DFT results

Calculations on Ba3 Nb5 O15 in P4/mbm with r2SCAN yield a volume of 13.8 Å³ per atom.

Calculations on Ag17 Pt4 Se11 in P$\bar{3}$ (no spin) with r²SCAN+rVV10 yield a calculated band gap of 0.00 eV.

Calculations on the Cd4 Hf1 O8 Pb2(1 1 0) surface in I4/mmm with r2SCAN (remark: perhaps lowered by a distortion) yield a surface energy of 0.38 J/m².

Calculations on MnAlZrO5 in P4mm with r²SCAN+U (remark: the magnetic order is undecided) yield a largest atomic moment of 3.96 μB, a magnetisation of 0.45 T, a size of the spin polarisation at Fermi level of 100 % and a lead of parallel spins over the best other order of 0.0 meV per magnetic atom.

Calculations on SrYO2 in P-1 with r2SCAN yield a volume of 19.9 Å³ per atom.

Calculations on As3 Au5 Ge2 in I4/mmm with r²SCAN+rVV10 yield a net magnetic moment of 0.00 μB per atom.

Calculations on Au2 O5 Pb1 in P1 with r²SCAN+rVV10 yield a largest atomic moment of 0.58 μB, a magnetisation of 0.00 T and a lead of parallel spins over the best other order of -9 meV per magnetic atom.

With r²SCAN+rVV10, we obtain for As3 Cr3 La1 in Pnma a largest atomic moment of 3.39 μB, a magnetisation of 0.00 T and a size of the spin polarisation at Fermi level of 0.00 %.